Calculated properties

Compound, Symmetry, Case, Functional, Remark, Result
CoNiZn2, "I4/mmm, No. 139", -, PBEsol+DMFT, -, max. long-lived d moment (PM state) 0.293 μB; maximum equal-time d-shell moment 1.352 μB; m*/m_band 1.661
TiPdGe, "P-62m, No. 189", -, PBEsol+DMFT, -, max. long-lived d moment (PM state) 0.154 μB; maximum equal-time d-shell moment 1.641 μB; m*/m_band 1.191
Ta2W2Nb, "I4mm, No. 107", -, PBEsol+DMFT, -, max. long-lived d moment (PM state) 0.024 μB; maximum equal-time d-shell moment 1.717 μB; m*/m_band 1.020
HfCrC, P3m1, -, PBEsol+DMFT, -, max. long-lived d moment (PM state) 0.908 μB; maximum equal-time d-shell moment 2.182 μB; m*/m_band 1.786
SrCaRh2Zn, "Imm2, No. 44", -, PBEsol+DMFT, -, max. long-lived d moment (PM state) 0.051 μB; maximum equal-time d-shell moment 0.969 μB; m*/m_band 1.089
Mn2N, P63/mmc, -, PBEsol+DMFT, -, max. long-lived d moment (PM state) 0.387 μB; maximum equal-time d-shell moment 2.035 μB; m*/m_band 1.515
gamma-FeSi2, -, -, PBEsol+DMFT, -, max. long-lived d moment (PM state) 0.298 μB; maximum equal-time d-shell moment 1.601 μB; m*/m_band 1.339
K2TiH5, "P4/mmm, No. 123", fixed K2CrH5 cell, PBEsol+DMFT, -, max. long-lived d moment (PM state) 0.739 μB; maximum equal-time d-shell moment 1.507 μB; m*/m_band 2.439
SrNi2Sb2, P-3m1, -, PBEsol+DMFT, -, max. long-lived d moment (PM state) 0.060 μB; maximum equal-time d-shell moment 0.979 μB; m*/m_band 1.254
AlNiP, "P-6m2, No. 187", -, PBEsol+DMFT, -, max. long-lived d moment (PM state) 0.017 μB; maximum equal-time d-shell moment 0.966 μB; m*/m_band 1.091
ZrVRu2, P4/mmm, -, PBEsol+DMFT, -, max. long-lived d moment (PM state) 0.729 μB; maximum equal-time d-shell moment 2.009 μB; m*/m_band 1.515
TaV2CN2, Cm, -, PBEsol+DMFT, -, max. long-lived d moment (PM state) 0.225 μB; maximum equal-time d-shell moment 1.705 μB; m*/m_band 1.235
Pt3NbSe2Te6, P3m1, -, PBEsol+DMFT, -, max. long-lived d moment (PM state) 0.301 μB; maximum equal-time d-shell moment 1.769 μB; m*/m_band 1.070
TiWSe2Te2, "P-6m2, No. 187", fixed NbWSe2Te2 cell, PBEsol+DMFT, -, max. long-lived d moment (PM state) 0.151 μB; maximum equal-time d-shell moment 1.608 μB; m*/m_band 1.099
CoPt4Zn, P4/mmm, -, PBEsol+DMFT, -, max. long-lived d moment (PM state) 1.470 μB; maximum equal-time d-shell moment 1.827 μB; m*/m_band 2.620
Ti2S, "P63/mmc, No. 194", -, PBEsol+DMFT, -, max. long-lived d moment (PM state) 0.115 μB; maximum equal-time d-shell moment 1.616 μB; m*/m_band 1.201
HfNb3C2N2, "P3m1, No. 156", -, PBEsol+DMFT, -, max. long-lived d moment (PM state) 0.134 μB; maximum equal-time d-shell moment 1.645 μB; m*/m_band 1.112
TaTiW2, "Fm-3m, No. 225", -, PBEsol+DMFT, -, max. long-lived d moment (PM state) 0.130 μB; maximum equal-time d-shell moment 1.585 μB; m*/m_band 1.043
Ti3Si, Pm-3m, -, PBEsol+DMFT, -, max. long-lived d moment (PM state) 0.247 μB; maximum equal-time d-shell moment 1.657 μB; m*/m_band 1.245
ZrCoSi2, "R-3m, No. 166", -, PBEsol+DMFT, -, max. long-lived d moment (PM state) 0.113 μB; maximum equal-time d-shell moment 1.313 μB; m*/m_band 1.154
Sc2TiGaO, P4/mmm, -, PBEsol+DMFT, -, max. long-lived d moment (PM state) 0.460 μB; maximum equal-time d-shell moment 1.669 μB; m*/m_band 1.355
TaMoSe2Te2, "P3m1, No. 156", -, PBEsol+DMFT, -, max. long-lived d moment (PM state) 0.000 μB; maximum equal-time d-shell moment 1.788 μB; m*/m_band 1.002
Cu2CrInO4, "C2/m, No. 12", -, PBEsol+DMFT, not the ground state, max. long-lived d moment (PM state) 2.961 μB; maximum equal-time d-shell moment 3.092 μB
SrRuCdH6, "R3m, No. 160", -, PBEsol+DMFT, -, max. long-lived d moment (PM state) 0.039 μB; maximum equal-time d-shell moment 1.231 μB
MgTiIrAl, "F-43m, No. 216", -, PBEsol+DMFT, -, max. long-lived d moment (PM state) 0.000 μB; maximum equal-time d-shell moment 1.637 μB
Ta2WVC4, "Amm2, No. 38", -, PBEsol+DMFT, -, max. long-lived d moment (PM state) 0.246 μB; maximum equal-time d-shell moment 1.756 μB; m*/m_band 1.094
FeAl, "Imma, No. 74", "biaxial ε_∥ = +2%, (001) plane", PBEsol+DMFT, -, max. long-lived d moment (PM state) 1.319 μB; maximum equal-time d-shell moment 2.073 μB; m*/m_band 3.495
NiSi2, Fm-3m, +1% uniaxial strain along [110], PBEsol+DMFT, -, max. long-lived d moment (PM state) 0.040 μB; maximum equal-time d-shell moment 0.974 μB; m*/m_band 1.062
MoPt, P-6m2, -, PBEsol+DMFT, -, max. long-lived d moment (PM state) 0.115 μB; maximum equal-time d-shell moment 1.786 μB; m*/m_band 1.090
VS2, "P63mc, No. 186", -, PBEsol+DMFT, not the ground state, max. long-lived d moment (PM state) 0.428 μB; maximum equal-time d-shell moment 1.838 μB; m*/m_band 1.429
NbIr, "Cmmm, No. 65", -, PBEsol+DMFT, -, max. long-lived d moment (PM state) 0.112 μB; maximum equal-time d-shell moment 1.721 μB; m*/m_band 1.090
SrRu2Ge2, "I4/mmm, No. 139", -, PBEsol+DMFT, -, max. long-lived d moment (PM state) 0.052 μB; maximum equal-time d-shell moment 1.436 μB; m*/m_band 1.119